Simulation summary

With LDA, we obtain for the (10-10) surface of NpIrSn (P-62m) (19.0 Å film) a workfunction of 3.6 eV. With optB88-vdW, we obtain for the (11-20) surface of SrIrCuZn (R3m) (4.3 Å film) a workfunction of 3.9 eV. With HSE06, we obtain for a (101)-oriented Lu2BiO2 surface (I4/mmm, no. 139) (3.6 Å thick film) a workfunction of 3.7 eV. Calculations on a (101)-oriented Zr4CuAs surface (P4/mcc, no. 124) (4.1 Å thick film) with LDA yield a workfunction of 3.5 eV. With r2SCAN, we obtain for a (111)-oriented CrRh3 surface (Pm-3m, no. 221) (4.3 Å thick film) (remark: doubtful) a workfunction of 5.0 eV. With LDA, we obtain for the (010) surface of Ag2Al (Cm) (8.7 Å film) a workfunction of 4.3 eV. With r2SCAN, we obtain for a (110)-oriented ScTiCu4Al2 surface (I4_1/amd, no. 141) (4.3 Å thick film) a workfunction of 4.0 eV. Calculations on a film, in (100) orientation, of Ta3WMo2 (slab thickness of about 9 Å, surface indexed in the ordered cell) with TM yield a workfunction of 4.8 eV. With PBEsol, we obtain for a film, in (110) orientation, of Sc2HfCu (thickness ≈ 9 Å, indices referred to the ordered cell, Ag substituted for the outermost Cu) a workfunction of 3.5 eV. With r2SCAN, we obtain for a (10-11)-oriented V2WMo2 surface (R-3m, no. 166) (10.8 Å thick film) a workfunction of 3.6 eV. Calculations on a film, in (001) orientation, of LuVO4 (lutetium orthovanadate) (thickness ≈ 8 Å, indices referred to the ordered cell, Se substituted for the outermost O) with PBEsol yield a workfunction of 4.8 eV. Calculations on a (101)-oriented Au2Sn surface (I4/mmm, no. 139) (6.8 Å thick film) with r2SCAN yield a workfunction of 4.5 eV. With HSE06, we obtain for a film, in (110) orientation, of Sr3Pd2Ge4 (thickness ≈ 8 Å, indices referred to the ordered cell, Pt substituted for the outermost Pd) a workfunction of 3.5 eV. With PBEsol, we obtain for a (001)-oriented ScAu8Ga2 surface (C2/m, no. 12) (19.4 Å thick film) a workfunction of 4.4 eV. Calculations on the (110) surface of PdAl4Si (I41/amd) (10.5 Å film) with PBEsol yield a workfunction of 4.4 eV. With r2SCAN, we obtain for a (100)-oriented YPd2Sn2 surface (P4/nmm, no. 129) (6.6 Å thick film) a workfunction of 4.1 eV. With r2SCAN, we obtain for a (100)-oriented ReGa3 surface (P4_2/mnm, no. 136) (12.9 Å thick film) a workfunction of 4.4 eV. With PBEsol, we obtain for a (010)-oriented Pd5Te surface (Cmmm, no. 65) (11.5 Å thick film) a workfunction of 4.9 eV. Calculations on a (110)-oriented Heusler ScPd2Ga surface (6.7 Å thick film) with HSE06 yield a workfunction of 4.1 eV. With PBEsol+SOC, we obtain for a film, in (0001) orientation, of RuIr2Co2 (thickness ≈ 10 Å, indices referred to the ordered cell, Ag substituted for the outermost Ir) a workfunction of 4.7 eV. With r2SCAN, we obtain for the (100) surface of Ta4Mo3 (C2/m) (10.1 Å film) a workfunction of 4.1 eV. Calculations on the (010) surface of CoRhAs2 (P21/m) (7.0 Å film) with r2SCAN yield a workfunction of 5.3 eV. With r2SCAN, we obtain for the (11-20) surface of ScAuIn (P-6m2) (11.6 Å film) a workfunction of 4.2 eV. Calculations on the (111) surface of MnIr3 (Pm-3m) (6.5 Å film) with vdW-DF-cx yield a workfunction of 5.0 eV.